Computed values

Within r2SCAN meta-GGA, Ca₂MnGeO₆ (space group P2₁/c) is found to have a ρ of 4.87 g/cm3, a decomposition energy (negative if stable) of 46 meV atom⁻¹ and a cohesive energy of 5.36 eV atom⁻¹.

Zr₂GeO₂ (space group P1̄) was studied in r2SCAN meta-GGA, where its ρ equals 6.09 g/cm3, its decomposition energy (negative if stable) equals 63 meV atom⁻¹, its cohesive energy equals 6.72 eV atom⁻¹ and its electronic DOS g(EF) equals 0.17 per eV per atom.